First-principles data

Calculations on an In atom (bonded to 4 O and 1 H; to 5 O without the defect; 2.23 Å from the defect) at an O vacancy holding one H (charge +1; as H on metal; the missing O was bonded to 2 In, 1 Ga and 1 Zn; nearest metals Ga at 1.8 Å, In at 2.2 Å, In at 2.3 Å, Zn at 2.4 Å and In at 3.6 Å) in amorphous InGaZnO4 cooled from the melt at 270 K/ps with r2SCAN (remark: such values missed their lab check, which had only other elements; a learned potential made the glass; the sign means little, as η is near 1) yield a ¹¹⁵In C_Q of -122 MHz and an asymmetry parameter η of the electric field gradient tensor of 0.97.

Calculations on an In atom (bonded to 5 O at 2.09 to 2.24 Å) in a-InGaZnO (In:Ga:Zn = 4:2:3) (defect-free, melt-quenched sample 4) with r2SCAN with semicore states (remark: such values missed their lab check, which had only other elements; a learned potential made the glass) yield a ¹¹⁵In C_Q of -247 MHz.

Calculations on an In atom (bonded to 5 O; 3.32 Å from the defect) at interstitial H (charge +1; as a hydroxyl; nearest metals In at 2.5 Å, In at 2.6 Å, In at 2.9 Å, In at 3.1 Å and In at 3.3 Å) in amorphous In2O3 (a-In2O3) with LAK on r2SCAN geometries (remark: such values missed their lab check, which had only other elements; a learned potential made the glass; the structure isn't a minimum in HSE06) yield a ¹¹⁵In C_Q of -123 MHz.

With HSE06 on r2SCAN geometries, we obtain for an In atom (bonded to 6 O at 2.12 to 2.35 Å) in amorphous In-Ga-Zn oxide (In:Ga:Zn = 3:1:2) (defect-free, quenched sample 3) (remark: such values missed their lab check, which had only other elements; a learned potential made the glass) a ¹¹⁵In C_Q of -159 MHz.

Calculations on an In atom (bonded to 6 O; 2.64 Å from the defect) at interstitial H (charge +1; as a hydroxyl; nearest metals In at 2.3 Å, In at 2.6 Å, In at 2.7 Å, In at 2.7 Å and Ga at 3.0 Å) in amorphous In-Ga-Zn oxide (In:Ga:Zn = 2:2:1) with LAK on r2SCAN geometries (remark: such values missed their lab check, which had only other elements; a learned potential made the glass; includes a lasting rearrangement of the glass) yield a ¹¹⁵In C_Q of -161 MHz.

Calculations on an In atom (bonded to 6 O; 2.63 Å from the defect) at interstitial H (charge -1; as a hydroxyl; nearest metals In at 2.4 Å, In at 2.6 Å, Zn at 2.6 Å, In at 2.6 Å and In at 3.3 Å) in a-InGaZnO (In:Ga:Zn = 2:1:1) with HSE06 on r2SCAN geometries (remark: such values missed their lab check, which had only other elements; a learned potential made the glass; it may ionize in a larger cell; metals trap two of the electrons, and in HSE06 such forms are almost never as stable as charge +1) yield a ¹¹⁵In C_Q of 221 MHz.

Calculations on an In atom (bonded to 6 O; 3.89 Å from the defect) at an O vacancy (charge +2; the missing O was bonded to 2 In and 1 Zn; nearest metals In at 2.1 Å, Zn at 2.2 Å, In at 2.6 Å, In at 3.3 Å and In at 3.4 Å) in a-InGaZnO (In:Ga:Zn = 10:1:1) with HSE06 on r2SCAN geometries (remark: such values missed their lab check, which had only other elements; a learned potential made the glass) yield a ¹¹⁵In C_Q of 242 MHz.

Calculations on an In atom (bonded to 5 O at 2.07 to 2.27 Å) in amorphous InGaO_x (In/Ga = 1/1) (defect-free, melt-quenched sample 3) with r2SCAN (remark: such values missed their lab check, which had only other elements; a learned potential made the glass) yield a ¹¹⁵In C_Q of -151 MHz and an asymmetry parameter η of the electric field gradient tensor of 0.12.